Calculated properties

1. Mg2SnZnO4 (space group Pmm2, No. 25), Cu-for-Zn substitution, 1 out of 4: mBEEF (remark: doubtful: it includes the strain energy of another functional's geometry) substitution energy 1.69 eV
2. WMoS2Te2 (space group Pm), neutral W-on-Mo antisite (site 1 of 2), 24-atom cell: HSE06 hybrid DFT calculated widest gap near the Fermi level 1.070 eV, calculated gap between filled and empty levels 1.070 eV
3. Bi2TaNbO8 (space group P2, No. 3): r2SCAN meta-GGA formation energy -2.38 eV/atom
4. Co5Pt3Pd2 (space group P4/mmm, No. 123), Au-for-Co substitution (next to 4 Co, 4 Pd and 4 Pt), with 20% gold: DFT-LDA density of states within about 0.4 eV of the Fermi level 1.202 states/eV per atom, spin polarisation near the Fermi level -56.56 %, net spin moment of the cell 9.018 μB, largest spin moment on one atom 1.890 μB